{"compound": "CuMg2AlTe4", "space_group": "I-4", "method": "r2SCAN", "E_form [eV per atom]": -0.72}
{"compound": "orthorhombic Sc3Ir2Si3", "space_group": "Cmcm, orthorhombic", "method": "r2SCAN", "bulk modulus [GPa]": 151}
{"compound": "monoclinic GeSeS (100) surface", "space_group": "P21/c, monoclinic", "method": "r²SCAN+rVV10", "E_surf [J m⁻²]": 0.13}
{"compound": "PdSn4Te4", "space_group": "P-43m", "method": "r²SCAN+rVV10", "volume [Å³ per atom]": 30.1}
{"compound": "rhombohedral Na3CuTa3NbO12", "space_group": "R3, rhombohedral", "method": "HSE06", "calculated SOC-corrected band gap [eV]": 2.28}
{"compound": "cubic CrSe2 (chromium diselenide)", "space_group": "Fd-3m, cubic", "method": "r²SCAN+rVV10", "bulk modulus [GPa]": 49}
{"compound": "orthorhombic Cu3Pt3Ru4Ir2O24", "space_group": "Immm, orthorhombic", "system": "double counting: following, kelvin: 600", "method": "r²SCAN+DMFT at 600 K", "share of the density of states projected onto magnetic ions at the poorer gap edge in dynamical mean-field theory (0 if there is no gap or a wide band sets it) [%]": 0.00}
{"compound": "hexagonal NbP (niobium monophosphide)", "space_group": "P-6m2, hexagonal", "method": "r2SCAN", "E_form [eV per atom]": -1.10}
{"compound": "tetragonal Rb2CaMgF6", "space_group": "P4/mbm, tetragonal", "method": "DD-r²SCANH with spin-orbit coupling", "offset of the lowest direct gap above the band gap computed with DD-r²SCANH [eV]": 0.00}
{"compound": "tetragonal Sc5Zr2Ta3Os10", "space_group": "I4/mmm, tetragonal", "system": "species: O2", "method": "r2SCAN", "−ΔE_rxn for O2 uptake [eV per molecule]": 11.81, "first-step gravimetric O2 capacity [%]": 0.7}
{"compound": "orthorhombic LaInO3", "space_group": "Pnma", "method": "r2SCAN", "electronic dielectric constant": 4.48, "min ω_opt(Γ) [cm^-1]": 75, "maximum zone-center phonon frequency with LO-TO splitting [cm^-1]": 611}
{"compound": "orthorhombic VWCoNiB2 (112) surface", "space_group": "Pmn21, orthorhombic", "system": "NM calculation", "method": "r2SCAN", "E_surf [J m⁻²]": 3.35}